Calculated properties

According to r2SCAN+rVV10, tricarbonyl(trimethylenemethane)ruthenium adsorbed on a full inhibitor layer of (dimethylamino)trimethylsilane (bound by SiMe3(NMe2) + H* → SiC3H9* + C2H7N; 3.1 per nm²) on hydroxyl-covered (-111) face of monoclinic-phase HfO2 with 2.3 singly coordinated and 2.3 bridging OH species per nm² (1.31 nm² periodic slab model) (remark: not checked against measurements) has a molecular ΔE_ads (negative for binding) of -0.44 eV.
At the transition-state theory on r2SCAN+rVV10 level, the reaction HfCl4 → HfCl3* + Cl* at a full inhibitor layer of diethyl disulfide (bound by Et2S2 → 2 C2H5S*; 2.7 per nm²) on pristine Cu(111) (cell footprint 1.48 nm², gas pressure set to 10 Pa) (remark: not checked against measurements; an unconfirmed saddle; the inhibitors move aside, over an unknown barrier; the product can fall back, so it assumes a further step that takes 1 s; with estimated vibrations) shows a log10(net TOF / s⁻¹) at 150 °C, without competing reactions of -7.1, a log10(net TOF / s⁻¹) at 250 °C, without competing reactions of -8.0 and a log10(net TOF / s⁻¹) at 350 °C, without competing reactions of -8.7.
At the r2SCAN+rVV10 level, the reaction Ru(tmm)(CO)3 → Ru(tmm)(CO)2* + CO* (Ru(tmm)(CO)3 = tricarbonyl(trimethylenemethane)ruthenium) at a full inhibitor layer of butanethiol (bound by BuSH → C4H9S* + H*; 2.5 per nm²), less one molecule per cell, on clean TiC(100) (1.21 nm² periodic slab model) shows a qB(reacting Ti, TS) from Bader charge analysis of 1.76 e and a qB(reacting Ru, TS) from Bader charge analysis of 0.70 e.
At the transition-state theory on rev-vdW-DF2//r2SCAN+rVV10 level, H2 adsorbed on Si(100)-(2×1), with one H on each dimer atom, carrying the product of Mo(C6H6)2 → Mo(C6H6)* + C6H6 (cell footprint 1.18 nm², gas pressure set to 10 Pa) (remark: not checked against measurements; a bond of the adsorbed molecule is much longer than in the gas; the precursor's own reaction is doubtful) shows a log10 of the equilibrium fractional coverage by the intact molecule at 250 °C, ignoring reactions of -4.5.
At the transition-state theory on rev-vdW-DF2//r2SCAN+rVV10 level, the reaction Ru(EtCp)2 → Ru(EtCp)* + EtCp* (Ru(EtCp)2 = bis(ethylcyclopentadienyl)ruthenium) at a full inhibitor layer of aniline (bound by aniline → C6H6N* + H*; 2.7 per nm²), less one molecule per cell, on unpassivated a-Al2O3 slab without adsorbates (cell footprint 1.11 nm², gas pressure set to 10 Pa) (remark: not checked against measurements; an unconfirmed saddle; crowded by its periodic images; one patch of a glass that a learned potential made; with estimated vibrations) shows a log10 of the first-order rate constant for reaction of the adsorbed species, in s⁻¹, at 250 °C of -25.8.
At the RPBE//r2SCAN+rVV10 level, H2O adsorbed on a full inhibitor layer of butyl(dimethylamino)dimethylsilane (bound by SiMe2(nBu)(NMe2) → SiC8H20N* + ½ H2; 1.9 per nm²) on pristine Ru(0001) (1.57 nm² periodic slab model) (remark: r2SCAN+rVV10 missed its lab check on layers' densities and losses) shows a molecular ΔE_ads (negative for binding) of 0.27 eV.
At the HSE06-D3(BJ)//r2SCAN+rVV10 level, the reaction MoCl5 → MoCl4* + Cl* at a full inhibitor layer of butanethiol (bound by BuSH + OH* → C4H9S* + H2O; 3.1 per nm²), less one molecule per cell, on amorphous Ta2O5 with 4.7 OH per nm² (1.27 nm² cell) (remark: not checked against measurements; in the adsorbed product the ligand only bridges to the surface; one patch of a glass that a learned potential made; other bonds change too; the inhibitors move aside, over an unknown barrier; the slab has a lower form) shows a ΔE, separated reactants → adsorbed products of -2.37 eV.
At the HSE06-D3(BJ)//r2SCAN+rVV10 level, the reaction O-H* + Ni(dmap)2 → O-Ni(dmap)* + Hdmap (Ni(dmap)2 = bis(1-dimethylamino-2-propoxo)nickel) at a full inhibitor layer of (dimethylamino)trimethylsilane (bound by SiMe3(NMe2) + H* → SiC3H9* + C2H7N; 0.7 per nm²) on methylated a-SiO2 (SiOCH model) with 2.8 Si-CH3 and 1.4 OH per nm² (1.45 nm² periodic slab model) (remark: not checked against measurements; an unconfirmed saddle; one patch of a glass that a learned potential made; the slab may have a lower form) shows a transition-state energy relative to the separated reactants of -0.44 eV, an activation energy from the adsorbed state of 0.54 eV and a shift of the transition-state energy by the inhibitor, inhibited less uninhibited surface, each at its best site of 0.76 eV.
According to transition-state theory on r2SCAN+rVV10, the reaction [C2H6N]* + Ru(EtCp)(NC4H4) → EtCp* + [C2H6N]Ru(NC4H4) (Ru(EtCp)(NC4H4) = (ethylcyclopentadienyl)(pyrrolyl)ruthenium) at a full inhibitor layer of bis(dimethylamino)dimethylsilane (bound by SiMe2(NMe2)2 → SiC4H12N* + C2H6N*; 1.1 per nm²) on clean TiN(100) (cell footprint 1.78 nm², gas pressure set to 10 Pa) (remark: not checked against measurements; from a constrained structure, not a true saddle; its electronic state is in doubt; with estimated vibrations) has a lg(A/s⁻¹) for the forward reaction of the adsorbed reactant, T = 250 °C of 13.1 and a log10 of the first-order rate constant for reaction of the adsorbed species, in s⁻¹, at 250 °C of -22.5.
At the r2SCAN+rVV10 level, the reaction Si3H8 → SiH(SiH3)2* + H* on bare Si0.5Ge0.5(100), with buckled dimers (p(2×2)) (1.22 nm² cell) (remark: this method missed its lab check on barriers; a lower path may exist; one random arrangement of the alloy) shows an activation energy from the adsorbed state of 0.20 eV and a transition-state energy relative to the separated reactants of -0.57 eV.
At the optB88-vdW//r2SCAN+rVV10 level, the reaction N-H* + HfCp(NMe2)3 → N-Hf(C5H5)(NMe2)2* + HNMe2 (HfCp(NMe2)3 = (cyclopentadienyl)tris(dimethylamido)hafnium) on Si-H/NH-terminated β-Si3N4(0001) (6.0 and 6.0 nm⁻², respectively) (1.50 nm² periodic slab model) (remark: r2SCAN+rVV10 missed its lab check on barriers) shows an activation energy from the adsorbed state of 1.53 eV and a transition-state energy relative to the separated reactants of 0.61 eV.
At the transition-state theory on optB88-vdW//r2SCAN+rVV10 level, the reaction [C4H9O3P]H* + MoF6 → [C4H9O3P]MoF5* + HF at a full inhibitor layer of butylphosphonic acid (bound by BuPO3H2 → PC4H10O3* + ½ H2; 5.9 per nm²), less one molecule per cell, on pristine Mo(110) (cell footprint 1.54 nm², gas pressure set to 10 Pa) (remark: not checked against measurements; each molecule is taken to wait as the bound ion; from a constrained structure, not a true saddle; the adsorbed precursor is ionized, so this holds only at about one per cell; the reference layer relaxed to a lower form; the top may be a constrained point on the way into the layer; with estimated vibrations) shows a kB T² d ln k/dT for the reaction from the adsorbed state at 400 °C of 1.64 eV and a log10 of the first-order rate constant for reaction of the adsorbed species, in s⁻¹, at 400 °C of -0.1.
At the transition-state theory on rev-vdW-DF2//r2SCAN+rVV10 level, the reaction AlMe2(OiPr) → AlC4H10O* + CH3* (AlMe2(OiPr) = isopropoxodimethylaluminium) at a full inhibitor layer of aniline (bound by aniline → C6H6N* + ½ H2; 2.7 per nm²) on bare W(110) (1.48 nm² cell, gas at 10 Pa) (remark: not checked against measurements; an unconfirmed saddle; the inhibitors move aside, over an unknown barrier; the product can fall back, so it assumes a further step that takes 1 s; the top may be a constrained point on the way into the layer; with estimated vibrations) shows a log10(net TOF / s⁻¹) at 150 °C, without competing reactions of -12.1, a log10(net TOF / s⁻¹) at 250 °C, without competing reactions of -12.8 and a log10(net TOF / s⁻¹) at 350 °C, without competing reactions of -13.3.
According to r2SCAN+rVV10, bis(ethylcyclopentadienyl)ruthenium adsorbed on θ-TaN(0001), with a full layer of NH in the places of the next N (0.89 nm² periodic slab model) (remark: not checked against measurements; a structure isn't fully relaxed; crowded by its periodic images) has a molecular ΔE_ads (negative for binding) of -1.05 eV.
According to transition-state theory on r2SCAN+rVV10, the reaction O-[C6H11]* + Ru(EtCp)2 → O-Ru(EtCp)* + [C6H11]EtCp (Ru(EtCp)2 = bis(ethylcyclopentadienyl)ruthenium) at a full inhibitor layer of 3-hexyne (bound by hexyne + H* → C6H11*; 2.7 per nm²), less one molecule per cell, on amorphous MoO3 with an OH density of 4.1 nm⁻², as a model of native Mo oxide (cell footprint 1.46 nm², gas pressure set to 10 Pa) (remark: not checked against measurements; one patch of a glass that a learned potential made; with estimated vibrations) has a log10(net TOF / s⁻¹) at 150 °C, without competing reactions of -34.6, a log10(net TOF / s⁻¹) at 250 °C, without competing reactions of -28.2 and a log10(net TOF / s⁻¹) at 350 °C, without competing reactions of -23.8.
According to optB88-vdW//r2SCAN+rVV10, the reaction Hf(NMe2)4 → C8H23HfN4* + H* (by C-H scission; Hf(NMe2)4 = tetrakis(dimethylamido)hafnium) at a full inhibitor layer of aniline (bound by aniline → C6H6N* + ½ H2; 3.4 per nm²), less one molecule per cell, on bare WC(0001) with an outermost W layer (0.88 nm² periodic slab model) (remark: not checked against measurements; crowded by its periodic images; the layer has a lower form) has an activation energy from the adsorbed state of 0.54 eV.